We ran r²SCAN molecular dynamics on the O knock-on in hafnia (monoclinic baddeleyite structure, axes a < b < c, β = 99°, bonded to 4 Hf, 192-atom cell at 0 K, kicked about 3° off [001], 50° from pointing at a bonded neighbour, on a line that passes 0.2 Å from the O atom 2.6 Å ahead) (remark: may be off, as a trajectory didn't conserve energy well) and found that its farthest excursion of the struck atom (after a recoil of 20.6 eV) is 2.74 Å.
We ran HSE06 (partly with r²SCAN force constants) + T-matrix and Boltzmann transport on an arsenic atom occupying a zinc lattice site in indium gallium zinc oxide (R3m) (ordered model, charge +3, no free-carrier scattering, 1e20 defects/cm³, averaged over directions) (remark: the same calculation in r2SCAN missed its lab check on dopants that give free carriers; the defect's scattering is probably a little low; the real, disordered material conducts heat much less well) and found that its lattice thermal conductivity at 300 K (with only the defect's force-constant change) is 17.2 W/(m K).
When the atomic O adsorbate on the Pd(100) slab (1.6 O atoms/nm², most stable site) is calculated with rev-vdW-DF2, the largest displacement of a host atom is 0.07 Å and the strain energy of the host lattice is 0.06 eV.
We ran rev-vdW-DF2 on OC(O)CC(O)CO on Cu(111) (remark: some starts fell apart, so it may be short-lived) and found that its net Bader charge on the adsorbate is -1.20 e, its work function change on adsorption (one adsorbate per 0.9 nm²) is 1.47 eV and its highest harmonic wavenumber of the adsorbate is 1771 cm-1.
When the reaction SnH4(g) → SnH3* + H* (dissociative adsorption) at neighbouring atoms of two dimers in one row (bare Si and bare Si) on adsorbate-free Si(001)-(2×1) (2.36 nm² cell) is calculated with transition-state theory on RPBE//r²SCAN+rVV10 (remark: r2SCAN+rVV10 missed its lab check on barriers; a barrierless path may exist; a state with two lone dangling bonds may have a lower, spin-polarized form), the log10 of the rate of crossing the barrier in s⁻¹ (from the gas at 1 Torr, per free site, 1000 °C) is 2.4.
When HCOOH on Ir(211) is calculated with r²SCAN+rVV10//rev-vdW-DF2 (remark: the same calculation in rev-vdW-DF2 missed its lab check on binding energies), the harmonic free energy of adsorption at 10 Pa (200 °C) is -0.13 eV, the harmonic free energy of adsorption at 10 Pa (300 °C) is 0.11 eV and the harmonic free energy of adsorption at 10 Pa (400 °C) is 0.36 eV.
We ran transition-state theory on rev-vdW-DF2//r²SCAN+rVV10 on the reaction GaCl3(g) → GaCl2* + Cl* (dissociative adsorption; GaCl2 goes to the Ga atom and Cl to the As atom) at a threefold atom at the trench's edge and the dimer atom that it bears (bare Ga and bare As) on clean GaAs(001) β2(2×4) (2.55 nm² cell) (remark: r2SCAN+rVV10 missed its lab check on barriers; one fragment hasn't reached its own site) and found that its log10 of the rate of crossing the barrier in s⁻¹ (from the gas at 1 Torr, per free site, 400 °C) is 0.6, its log10 of the rate of crossing the barrier in s⁻¹ (from the gas at 1 Torr, per free site, 550 °C) is 0.8, its log10 of the rate of crossing the barrier in s⁻¹ (from the gas at 1 Torr, per free site, 700 °C) is 1.0, its log10 of the rate constant of crossing the barrier in s⁻¹ (from the adsorbed state, 400 °C) is 2.2, its log10 of the rate constant of crossing the barrier in s⁻¹ (from the adsorbed state, 550 °C) is 4.2 and its log10 of the rate constant of crossing the barrier in s⁻¹ (from the adsorbed state, 700 °C) is 5.6.
When the decomposition step of surface-bound cyclic CH₂CH₂CH₂CHCH to cyclic CH₂CH₂CHCHCH plus adsorbed H on Al/Rh-terminated RhAl(110) is calculated with harmonic transition-state theory on rev-vdW-DF2 (remark: this method missed its lab check on barriers), the log10 of the forward rate constant in s⁻¹ (200 °C) is 5.9, the log10 of the forward rate constant in s⁻¹ (300 °C) is 7.2, the log10 of the forward rate constant in s⁻¹ (400 °C) is 8.2, the log10 of the backward rate constant in s⁻¹ (300 °C, per site at unit coverages) is 6.9 and the log10 of the reaction probability per collision from the gas (300 °C) is -0.5.
We ran optB88-vdW//r²SCAN+rVV10 on a full inhibitor layer of butylphosphonic acid (bound by BuPO3H2 + OH* → PC4H10O3* + H2O) on amorphous MoO3 with 4.1 OH per nm² (a model of molybdenum's native oxide) (1.46 nm² cell, 3.4 molecules per nm²) (remark: r2SCAN+rVV10 missed its lab check on layers' densities and losses; one patch of a glass that a learned potential made; sensitive to the site; some protons have moved) and found that its mean reaction energy per molecule is -0.93 eV and its reaction energy of putting back the most weakly held molecule is -0.99 eV.
When BH₃ on the TiN(111) surface passivated by a complete layer of NH where the next N layer would be (coverage 1.08 per nm², intact) is calculated with vdW-DF2 (remark: not checked against measurements; an idealized termination; counts from the monomer, though the vapour can be largely dimers; a bond of the surface opens), the adsorption energy (negative if bound) is -0.69 eV.
When monoclinic (P21/c) ZrO2 with Gd on 6.25% of the cation sites and Ta on 6.25% of the cation sites (stress-free, one quasi-random Zr28Gd2Ta2O64 cell) is calculated with LDA (remark: not checked against measurements), the shortest edge of the pseudocubic cell is 5.094 Å, the middle edge of the pseudocubic cell is 5.195 Å and the longest edge of the pseudocubic cell is 5.243 Å.
When Ag on Ge's site in rutile GeO2 (P42/mnm) (in its lowest form at each charge) is calculated with HSE (remark: the supercell may bias an open shell's anisotropy; not checked against measurements), the lowest principal value of the elastic dipole (positive if it expands the crystal) (charge -1, Fermi level at the valence band top) is 10.4 eV, the middle principal value of the elastic dipole (positive if it expands the crystal) (charge -1, Fermi level at the valence band top) is 17.4 eV and the highest principal value of the elastic dipole (positive if it expands the crystal) (charge -1, Fermi level at the valence band top) is 20.9 eV.
We ran r²SCAN on an O atom (bonded to 2 Ga and 2 Zn; 3.47 Å from the defect) at an O vacancy holding one H (charge +1; as H on metal; the missing O was bonded to 2 Ga and 2 Zn; nearest metals Zn at 1.6 Å, Zn at 1.9 Å, Ga at 3.1 Å, Zn at 3.1 Å and Ga at 3.2 Å) in a-Ga-Zn-O (cation ratio Ga:Zn = 1:1) (remark: such values missed their lab check; a learned potential made the glass; includes a lasting rearrangement of the glass) and found that its quadrupole coupling C_Q of ¹⁷O is -3.39 MHz and its field-gradient asymmetry η is 0.53.
We ran HSE06 on r²SCAN geometries on an O atom (bonded to 1 Ga and 2 Zn at 1.83 to 1.93 Å) in a-Ga-Zn-O (cation ratio Ga:Zn = 2:1) (defect-free, quenched sample 2) (remark: such values missed their lab check; a learned potential made the glass) and found that its quadrupole coupling C_Q of ¹⁷O is 5.99 MHz.
We ran r²SCAN on a near-interface V_O at the cation-terminated In₀.₅Ga₀.₅As(001)/Al₂O₃ interface (0.8 Å into the amorphous Al2O3 from interface 2, the lower cation-terminated (001) face of In0.5Ga0.5As against Al2O3, at a site bonded to 1 Al + 1 Ga + 1 In, Fermi level at the VBM of In0.5Ga0.5As, against O2 molecules) (remark: one site in one model; includes a wider rearrangement of the stack; a lower structure may be missing; not checked against measurements) and found that its formation energy (charge +2) is 4.88 eV.
We ran transition-state theory on ωB97M(2)//PBE0-D3(BJ) on the gas-phase reaction SbH2(nPr) → SbH3 + propene (remark: not checked against measurements) and found that its log10 of the high-pressure rate constant in s⁻¹ (200 °C) is -14.7, its log10 of the high-pressure rate constant in s⁻¹ (300 °C) is -9.7 and its log10 of the high-pressure rate constant in s⁻¹ (400 °C) is -6.2.
When an O atom (bonded to 1 In and 3 Zn at 1.96 to 2.18 Å) in a-In-Zn-O (cation ratio In:Zn = 1:3) (defect-free, quenched sample 1) is calculated with r²SCAN (remark: such values missed their lab check; a learned potential made the glass; the sign means little, as η is near 1), the quadrupole coupling C_Q of ¹⁷O is 1.60 MHz and the field-gradient asymmetry η is 0.90.
We ran ωB97M-V//ωB97X-D3(BJ) on gas-phase bond cleavage in ZnCl(OCH₂CF₃)⁻ yielding Zn(OCH₂CF₃) + Cl⁻ (remark: not checked against measurements) and found that its dissociation energy at 0 K is 1.99 eV.
When a bilayer of PtSSe (S-Pt-Se from the bottom) on H-MoTe2 in AbA BaC stacking (sites lettered from the bottom, anions in capitals, strained to a common lattice) is calculated with HSE06 on r²SCAN+rVV10 geometries (remark: not checked against measurements), the calculated band gap is 0.79 eV.
When HfO₂:Ti (12.5 cat%) in the monoclinic P21/c phase (stress-free, one quasi-random Hf28Ti4O64 cell) is calculated with HSE, the mean static permittivity (at fixed strain) is 19.6, the lowest principal static permittivity (at fixed strain) is 15.5, the middle principal static permittivity (at fixed strain) is 20.5 and the highest principal static permittivity (at fixed strain) is 22.8.
When P on Al's site in alpha-Al2O3 (R-3c) (charge -3, spin 1/2, about C1 symmetry, nucleus: O with 4 Al at 1.79 to 2.02 Å, 2.78 Å from the atom with the most spin) is calculated with r²SCAN on HSE06 geometries (remark: this charge is never the stable one), the quadrupole coupling eQVzz/h of ¹⁷O is 2.58 MHz and the net spin on the atom (in its Voronoi cell) is 0.036 electrons.
When the reaction SiOC(CH3)(CHC(CH3)(O))* → acac* + Si* on Si-terminated MnP-type RhSi(011) (axes b < a < c) (acac: acetylacetonate) is calculated with r²SCAN+rVV10//rev-vdW-DF2 (remark: the same calculation in rev-vdW-DF2 missed its lab check), the activation barrier from the adsorbed reactant is 1.09 eV.
When a chlorine atom occupying a tellurium lattice site in rhombohedral germanium monotelluride is calculated with DD-RSH-CAM + a hydrogenic model with r²SCAN's band mass (remark: spin-orbit coupling matters here, and is left out; this method missed its lab check), the transition level above valence band (+1/0) is 0.55 eV and the transition level below conduction band (+1/0) is 0.00 eV.
We ran r²SCAN+rVV10 on a 2-atom copper nucleus on the clean InP(110) surface (lowest form found, unreacted with the surface) (remark: this method missed its lab check; rests on an intact structure that is metastable against reacting with the surface) and found that its energy per atom relative to the bulk metal is 0.94 eV and its binding energy per atom against free atoms (positive if bound) is 3.20 eV.
We ran HSE06 band edges on the r²SCAN+rVV10 line-up on an orthorhombic (Pca2_1) Hf₀.₅Zr₀.₅O₂(111) ferroelectric capacitor with Ru(0001) electrodes at zero bias (6 cation planes thick, ordered alloy, hcp Ru strained to fit the film, abrupt single-domain model, polarization counted from cubic fluorite, with Ta in place of all the outermost cations and 1/2 O added for each outermost cation at its top interface, polarized toward the top interface) (remark: this method missed its lab check; the film became distorted at an interface) and found that its electron barrier (interface that the polarization points away from) is 2.13 eV, its electron barrier (interface that the polarization points toward) is 1.69 eV, its hole barrier (interface that the polarization points away from) is 3.59 eV and its hole barrier (interface that the polarization points toward) is 4.04 eV.
When half-Heusler MgNiSb (F-43m) is calculated with r²SCAN with spin–orbit coupling + Boltzmann transport (remark: the same calculation in r2SCAN missed its lab check), the phonon-limited resistivity at 295 K is 8.92 μΩ cm, the phonon-limited resistivity at 373 K is 11.5 μΩ cm and the phonon-limited resistivity at 673 K is 20.8 μΩ cm.
We ran r²SCAN-D4//ωB97X-D3(BJ) on the gas-phase dissociative electron attachment e⁻ + PH2(OiPr) → PH2 + OiPr⁻ (remark: not checked against measurements) and found that its thermochemical threshold energy at 0 K is 1.44 eV.
We ran r²SCAN+rVV10 on the band of the rock of NH2 bonded to N and Ru (mixed with the twist of NH2 bonded to N and Ru; one mode per cell) at the reacting site after the step N2H4 → NHNH2* + H* (N2H4 dissociates at a bond to H) on Ru(0001) (clean) (1.0 nm² cell) (remark: not checked against measurements; the product may have lower forms) and found that its infrared intensity (per cell, field normal to the surface) is 0.0 km/mol.
When the etch step (*O)3Si(OH) + H3PO4(g) → (*O)2Si(OH)(OPO(OH)2) + *OH (H3PO4 breaking the Si-O back bond) on amorphous SiO2 with 4.1 OH per nm² (at the Si that starts bonded to O at 1.59, O at 1.62, O at 1.64 and O at 1.65 Å, whose 1.65 Å bond breaks, 1.45 nm² cell) is calculated with HSE06-D3(BJ)//r²SCAN+rVV10 with a CCSD(T) cluster correction (remark: not checked against measurements; one patch of a glass that a learned potential made; one site of one small amorphous model; the surface is metastable, as it has a lower form), the adsorption energy before reaction (negative if bound) is -1.43 eV and the reaction energy (from the separated reactants to the product) is -1.31 eV.
We ran a collision-limit estimate on PBE0-D3(BJ) with Lindemann falloff on the gas-phase reaction Al(N(CH3)2)Br2 → Al(N(CH3)2)Br + Br (remark: not checked against measurements) and found that its log10 of an upper bound on the rate constant in s⁻¹ (300 °C, in 100 Pa of N2) is -20.4.
We ran harmonic transition-state theory on rev-vdW-DF2 on SiBr₃(a) → SiBr₂(a) + Br(a) on the Si-terminated (112) face of the tetragonal polymorph of MoSi₂ (remark: this method missed its lab check on barriers; the saddle has no imaginary mode on a rigid slab; the saddle is mainly another motion than the bond's breaking) and found that its log10 of the forward rate constant in s⁻¹ (200 °C) is 11.2, its log10 of the forward rate constant in s⁻¹ (300 °C) is 11.3, its log10 of the forward rate constant in s⁻¹ (400 °C) is 11.5 and its log10 of the backward rate constant in s⁻¹ (300 °C, per site at unit coverages) is 7.4.
When the gas-phase dissociative electron attachment e⁻ + MnH(CO)4 → MnH(CO)3⁻ + CO is calculated with B2GP-PLYP-D3(BJ)//ωB97X-D3(BJ) (remark: not checked against measurements; the double hybrid and the other functionals disagree), the thermochemical threshold energy at 0 K is 1.24 eV.